DFT results

crystal; symmetry; case; method; result
Sr8In2Sn; Immm; 119Sn Mössbauer parameters; DFT (r2SCAN); "isomer shift (IS) at the Sn site relative to CaSnO3 or SnO2 1.83 mm/s; Sn quadrupole splitting 0.65 mm/s; V_zz at the Sn nucleus -7.74 ×10²¹ V/m²; η_Q(Sn) 0.19"
Ba2Zn4Ga3Sn; P-4m2; 119Sn Mössbauer parameters; DFT (r2SCAN); "isomer shift (IS) at the Sn site relative to CaSnO3 or SnO2 2.09 mm/s; Sn quadrupole splitting 1.29 mm/s; V_zz at the Sn nucleus -15.5 ×10²¹ V/m²; η_Q(Sn) 0.00"
Ag2Ga10Sn; Fmmm; 119Sn Mössbauer parameters; DFT (r2SCAN); "isomer shift (IS) at the Sn site relative to CaSnO3 or SnO2 3.00 mm/s; Sn quadrupole splitting 0.23 mm/s; V_zz at the Sn nucleus -2.61 ×10²¹ V/m²; η_Q(Sn) 0.69"
Au4InSn12; Im-3; 119Sn Mössbauer parameters; DFT (r2SCAN); "isomer shift (IS) at the Sn site relative to CaSnO3 or SnO2 2.32 mm/s; Sn quadrupole splitting -0.17 mm/s; V_zz at the Sn nucleus 2.02 ×10²¹ V/m²; η_Q(Sn) 0.05"
Sr2Zn6Sn3; P-62m; 119Sn Mössbauer parameters; DFT (r2SCAN); "isomer shift (IS) at the Sn site relative to CaSnO3 or SnO2 1.80 mm/s; Sn quadrupole splitting 0.45 mm/s; V_zz at the Sn nucleus -5.36 ×10²¹ V/m²; η_Q(Sn) 0.25"
Ni3InSnS2; R-3m; 119Sn Mössbauer parameters; DFT (r2SCAN); "isomer shift (IS) at the Sn site relative to CaSnO3 or SnO2 2.45 mm/s; Sn quadrupole splitting 2.23 mm/s; V_zz at the Sn nucleus -26.9 ×10²¹ V/m²; η_Q(Sn) 0.00"
BiNi2SnO6; R3; 119Sn Mössbauer spectrum; DFT (r2SCAN); "isomer shift (IS) at the Sn site relative to CaSnO3 or SnO2 0.34 mm/s; Sn quadrupole splitting -0.32 mm/s; V_zz at the Sn nucleus 3.92 ×10²¹ V/m²; η_Q(Sn) 0.00"
Cs2HgSnI4; C2/m; 119Sn Mössbauer spectrum; r²SCAN+rVV10; "isomer shift (IS) at the Sn site relative to CaSnO3 or SnO2 4.05 mm/s; Sn quadrupole splitting 0.39 mm/s; V_zz at the Sn nucleus -4.43 ×10²¹ V/m²; η_Q(Sn) 0.58"
BaSrHfSnO6; F-43m; 119Sn Mössbauer parameters; DFT (r2SCAN); "isomer shift (IS) at the Sn site relative to CaSnO3 or SnO2 0.01 mm/s; Sn quadrupole splitting 0.00 mm/s"
Hf4Sn2CN; P-3m1; 119Sn Mössbauer spectrum; DFT (r2SCAN); "isomer shift (IS) at the Sn site relative to CaSnO3 or SnO2 1.96 mm/s; Sn quadrupole splitting 2.10 mm/s; V_zz at the Sn nucleus -25.3 ×10²¹ V/m²; η_Q(Sn) 0.00"
LaNi2SnGe; P4/nmm; 119Sn Mössbauer parameters; DFT (r2SCAN); "isomer shift (IS) at the Sn site relative to CaSnO3 or SnO2 1.68 mm/s; Sn quadrupole splitting 1.27 mm/s; V_zz at the Sn nucleus -15.4 ×10²¹ V/m²; η_Q(Sn) 0.00"
Y2SnSe; R-3m; 119Sn Mössbauer parameters; r²SCAN+rVV10; "isomer shift (IS) at the Sn site relative to CaSnO3 or SnO2 1.91 mm/s; Sn quadrupole splitting 0.23 mm/s; V_zz at the Sn nucleus -2.79 ×10²¹ V/m²; η_Q(Sn) 0.00"
AgSn; P21/m; 119Sn Mössbauer parameters; DFT (r2SCAN); "isomer shift (IS) at the Sn site relative to CaSnO3 or SnO2 2.53 mm/s; Sn quadrupole splitting 0.77 mm/s; V_zz at the Sn nucleus -9.24 ×10²¹ V/m²; η_Q(Sn) 0.05"
Ti6SnBi; Pm-3; 119Sn Mössbauer parameters; DFT (r2SCAN); "isomer shift (IS) at the Sn site relative to CaSnO3 or SnO2 1.46 mm/s; Sn quadrupole splitting 0.00 mm/s"
Ba2Ag4Zn3Sn; P-4m2; 119Sn Mössbauer parameters; DFT (r2SCAN); "isomer shift (IS) at the Sn site relative to CaSnO3 or SnO2 2.05 mm/s; Sn quadrupole splitting 0.91 mm/s; V_zz at the Sn nucleus -11.0 ×10²¹ V/m²; η_Q(Sn) 0.00"
SnGeSe3; P21/c; 119Sn Mössbauer parameters; r²SCAN+rVV10; "isomer shift (IS) at the Sn site relative to CaSnO3 or SnO2 3.58 mm/s; Sn quadrupole splitting 0.88 mm/s; V_zz at the Sn nucleus -10.5 ×10²¹ V/m²; η_Q(Sn) 0.26"
Ag2Au3Sn2; C2/m; 119Sn Mössbauer parameters; DFT (r2SCAN); "isomer shift (IS) at the Sn site relative to CaSnO3 or SnO2 2.36 mm/s; Sn quadrupole splitting 1.28 mm/s; V_zz at the Sn nucleus -15.4 ×10²¹ V/m²; η_Q(Sn) 0.06"
Ag7In2Sn2; C2/m; 119Sn Mössbauer parameters; DFT (r2SCAN); "isomer shift (IS) at the Sn site relative to CaSnO3 or SnO2 2.47 mm/s; Sn quadrupole splitting 0.63 mm/s; V_zz at the Sn nucleus -7.35 ×10²¹ V/m²; η_Q(Sn) 0.47"
Ni3SnSb5; P2/m; 119Sn Mössbauer parameters; DFT (r2SCAN); "isomer shift (IS) at the Sn site relative to CaSnO3 or SnO2 2.24 mm/s; Sn quadrupole splitting 0.86 mm/s; V_zz at the Sn nucleus -9.82 ×10²¹ V/m²; η_Q(Sn) 0.61"
Ga3Sn; I4/mmm; 119Sn Mössbauer parameters; DFT (r2SCAN); "isomer shift (IS) at the Sn site relative to CaSnO3 or SnO2 2.61 mm/s; Sn quadrupole splitting -0.65 mm/s; V_zz at the Sn nucleus 7.83 ×10²¹ V/m²; η_Q(Sn) 0.00"
K2SnCl4; Cmmm; 119Sn Mössbauer parameters; r²SCAN+rVV10; "isomer shift (IS) at the Sn site relative to CaSnO3 or SnO2 4.38 mm/s; Sn quadrupole splitting -0.27 mm/s; V_zz at the Sn nucleus 3.07 ×10²¹ V/m²; η_Q(Sn) 0.56"
Sc3IrGa3Sn2; P-62m; 119Sn Mössbauer spectrum; DFT (r2SCAN); "isomer shift (IS) at the Sn site relative to CaSnO3 or SnO2 1.74 mm/s; Sn quadrupole splitting 1.09 mm/s; V_zz at the Sn nucleus -13.1 ×10²¹ V/m²; η_Q(Sn) 0.00"
La2Cu3Ga4Sn; P-4m2; 119Sn Mössbauer parameters; DFT (r2SCAN); "isomer shift (IS) at the Sn site relative to CaSnO3 or SnO2 1.76 mm/s; Sn quadrupole splitting 0.77 mm/s; V_zz at the Sn nucleus -9.33 ×10²¹ V/m²; η_Q(Sn) 0.00"
MnSnO4; I-4m2; 119Sn Mössbauer parameters; DFT (r2SCAN); "isomer shift (IS) at the Sn site relative to CaSnO3 or SnO2 0.07 mm/s; Sn quadrupole splitting -0.11 mm/s; V_zz at the Sn nucleus 1.33 ×10²¹ V/m²; η_Q(Sn) 0.00"